compound	symmetry	theory	ε2^inter(3 eV)	ε2^inter(5 eV)
GaTh4Se3	Pm-3m, cubic	r2SCAN+rVV10	7.8	5.1